When the band of the bend of GeH bonded to two Si (the lower in wavenumber of 2 such; one mode per cell) at the reacting site after the step H* + H* → H2(g) (with both atoms from the first of two neighbouring top atoms that aren't dimerised (SiH-H and GeH-H); each site atom also has an outer H) on H-covered Si(001)-2×1 (2.4 nm² cell) is calculated with r2SCAN+rVV10 (remark: the product may have lower forms), the ν̃_harm is 490 1/cm and the harmonic frequency ω of the deuterated analog (D for H) is 347 1/cm. When the band of the antisymmetric Hf-O stretch of O bonded to C and two Hf (mixed with the skeletal bend at Hf bonded to seven O; one mode per cell) at the reacting site after the step O-H* + Hf(OMe)4 → O-Hf(OMe)3* + MeOH on hydroxylated m-HfO2(-111) (2.3 terminal OH and 2.3 μ-OH per nm²) (cell area 1.3 nm²) is calculated with rev-vdW-DF2 (remark: such values missed their lab check in r2SCAN+rVV10; the product may have lower forms; less sure, as it couples to atoms that were held), the ν̃_harm is 467 1/cm. We ran r2SCAN meta-GGA on Si on Ga's site next to interstitial H in beta-Ga2O3 (space group C2/m) (charge 0, at a 4-fold site of Ga, C1 symmetry, local vibrational mode: the 3rd highest of 5, a bend or wag of H across its bonds to Si and Ga) and found that its ν_harm is 1204 1/cm and its ω_harm (defect H → D) is 897 1/cm. We ran DFT (PBEsol) on the band of the rock of SiH3 bonded to C (mixed with the motion of the slab's own bonds; the lower in wavenumber of 2 such; one mode per cell) at the reacting site after the step SiH4(g) → SiH3* + H* (at two bonded surface atoms (bare Si and bare C)) on otherwise H-covered 4H-SiC(11-20) (1.1 nm² cell) (remark: the product may have lower forms; less sure, as it couples to atoms that were held) and found that its ν̃_harm is 569 1/cm. When the band of the O-H stretch of OH bonded to two Al (the lower in wavenumber of 2 such; 4 modes per cell) at the reacting site before the step O-H* + MoOCl4 → O-MoOCl3* + HCl on hydroxylated α-Al2O3(0001), with 15.3 bridging OH per nm² (1.4 nm² cell) is calculated with r2SCAN+rVV10 (remark: such values missed their lab check in r2SCAN+rVV10), the harmonic vibrational frequency (intensity-weighted average) is 3806 1/cm, the anharmonicity-corrected wavenumber (Morse model) is 3619 1/cm and the harmonic frequency ω of the deuterated analog (D for H) is 2769 1/cm. We ran DFT (PBEsol) on the band of the antisymmetric Si-H stretch of SiH3 bonded to Ge (4 modes per cell) at the reacting site after the step Si2H6(g) → SiH3* + SiH3* (at the two atoms of one dimer (bare Ge and bare Ge)) on Ge(001)-(2×1) surface terminated with hydrogen except at the reaction site (cell area 2.6 nm²) (remark: the product may have lower forms) and found that its harmonic vibrational frequency (intensity-weighted average) is 2146 1/cm. When the band of the Si-O stretch of O bonded to Hf and Si (one mode per cell) at the reacting site after the step O-H* + Hf(NEtMe)4 → O-Hf(NEtMe)3* + HNEtMe on α-cristobalite SiO2(101) with 4.9 single silanols per nm² (1.6 nm² cell) is calculated with rev-vdW-DF2 (remark: such values missed their lab check in r2SCAN+rVV10; the product may have lower forms), the ν̃_harm is 1030 1/cm. When C on Si's site next to P on Si's site in beta-Si3N4 (space group P63/m) (charge 0, C1 symmetry, local vibrational mode: the 3rd highest of 4, mostly of atoms other than the defect's P and C, in a phonon gap) is calculated with PBEsol at r2SCAN's lattice (remark: its lab check passed, but had no case like this), the ν_harm is 806 1/cm. When gaseous ClNO2⁺ (doublet, in loosely held pieces, cation of: nitryl chloride) is calculated with ωB97X-D3(BJ), the harmonic wavenumber of normal mode 1 of 6 in order of increasing frequency is 98 1/cm, the harmonic wavenumber of normal mode 2 of 6 in order of increasing frequency is 110 1/cm, the harmonic wavenumber of normal mode 3 of 6 in order of increasing frequency is 618 1/cm, the harmonic wavenumber of normal mode 4 of 6 in order of increasing frequency is 666 1/cm, the harmonic wavenumber of normal mode 5 of 6 in order of increasing frequency is 1500 1/cm and the harmonic wavenumber of normal mode 6 of 6 in order of increasing frequency is 2504 1/cm. When the band of the bend of NH bonded to Al and Mo (mixed with the antisymmetric Mo-O stretch of O bonded to Mo; one mode per cell) at the reacting site after the step N-H* + MoO2Cl2 → N-MoO2Cl* + HCl on AlN(10-10) with 1 ML NH2 atop surface Al and 1 ML H atop surface N (one per site) (cell area 0.9 nm²) is calculated with rev-vdW-DF2 (remark: the product may have lower forms), the ν̃_harm is 994 1/cm. We ran ωB97X-D3(BJ) on gaseous NbO2Br (name: bromodioxoniobium) and found that its harmonic wavenumber of normal mode 1 of 6 in order of increasing frequency is 121 1/cm, its harmonic wavenumber of normal mode 2 of 6 in order of increasing frequency is 149 1/cm, its harmonic wavenumber of normal mode 3 of 6 in order of increasing frequency is 271 1/cm, its harmonic wavenumber of normal mode 4 of 6 in order of increasing frequency is 385 1/cm, its harmonic wavenumber of normal mode 5 of 6 in order of increasing frequency is 1010 1/cm and its harmonic wavenumber of normal mode 6 of 6 in order of increasing frequency is 1062 1/cm. We ran r2SCAN meta-GGA on B on Mg's site next to a vacancy of O in MgO (space group Fm-3m) (charge +3, Cs symmetry, local vibrational mode: the 2nd highest of 4) (remark: its lab check passed, but had no case like this) and found that its ν_harm is 1142 1/cm and its harmonic vibrational frequency with the defect's ¹¹B replaced by ¹⁰B is 1183 1/cm. When H at an interstitial site in hafnon (HfSiO4) (charge +1, C1 symmetry, local vibrational mode: the 2nd highest of 4, a bend or wag of H across its bond to O) is calculated with RPBE at r2SCAN's lattice, the ν_harm is 1236 1/cm. We ran PBEsol at r2SCAN's lattice on a C atom occupying an As lattice site in CuAu-I ordered In0.5Ga0.5As (In and Ga in alternate (001) planes (the real alloy is mostly random), charge -1, C2v symmetry, local vibrational mode: the 2nd highest of 3) and found that its ω_harm (64-site cell, 1 k-point) is 528 1/cm. When the band of the antisymmetric deformation of CH3 bonded to N (the lower in wavenumber of 2 such; 2 modes per cell) at the reacting site before the step NMe2* + H* → HNMe2 (earlier: HNMe2 dissociates at a bond to H) on Ru(0001) (clean) (cell area 1.0 nm²) is calculated with r2SCAN+rVV10 (remark: such values missed their lab check in r2SCAN+rVV10), the harmonic vibrational frequency (intensity-weighted average) is 1377 1/cm and the harmonic frequency ω of the deuterated analog (D for H) is 987 1/cm. We ran ωB97X-D3(BJ) on gaseous NbF2 (name: niobium difluoride) and found that its harmonic wavenumber of normal mode 1 of 3 in order of increasing frequency is 78 1/cm, its harmonic wavenumber of normal mode 2 of 3 in order of increasing frequency is 642 1/cm and its harmonic wavenumber of normal mode 3 of 3 in order of increasing frequency is 677 1/cm.